Computed values

Within r2SCAN+rVV10, Y4Sb2AsSe (space group P2/m, #10) is found to have a CIELAB lightness L* of 65, a CIELAB a* of 0.00, a CIELAB b* of 0.00 and a C*ab of 0.00.

Within r2SCAN, TiPdPt6 (space group P4/mmm, #123) is found to have a bulk resistivity times mean free path along the axis where the product is largest of 8.50 ×10⁻¹⁶ Ω m².

Ba6Mg7H26 (space group Immm, #71) was studied in r2SCAN, where its hole eff. mass (a direction) equals 0.92 m₀, its mh* along c equals 3.6 m₀ and its mh* (∥ b) equals 6.7 m₀.

Yb5Pt3 (space group P63/mcm) was studied in r2SCAN, where its spectral width of the hyperbolic regime equals 0.00 eV and its absorptive part ε2 of the interband dielectric function averaged from 800 to 2500 nm equals 39.